Computed values

formula & space group & theory & remark & result \\
\hline
RbCuFeF₆ & P1, #1 & DFT-r2SCAN & - & volume 15.4 Å³/atom \\
Li3CuNbO5 & P-1 & DFT-r2SCAN & - & density 4.58 g/cm³; energy above competing phases 83 meV/atom; cohesive energy 5.10 eV/atom \\
NaFeRh₂O₈ & P2/c, #13 & r²SCAN+U & - & volume 11.4 Å³/atom \\
Zn(OH)₂·H₂O & Pc, #7 & DFT-HSE06 & - & theoretical band gap 4.84 eV \\
Li₅VF₈ & Cmmm, #65 & r²SCAN+U & the magnetic order is undecided & net magnetic moment 0.14 μB/atom \\
dolomite-type CaFe(CO₃)₂ & - & DFT-r2SCAN & - & largest atomic moment 3.43 μB; magnetisation 0.00 T; lead of parallel spins over the best other order -2 meV per magnetic atom \\
GaTaO4 & Pc & r²SCAN+rVV10 & - & density 8.60 g/cm³; energy above competing phases 27 meV/atom; cohesive energy 6.51 eV/atom \\
Sr2TiMoO6 & I4/m & r²SCAN+U & - & largest atomic moment 1.02 μB; magnetisation 0.00 T; lead of parallel spins over the best other order -65.3 meV per magnetic atom \\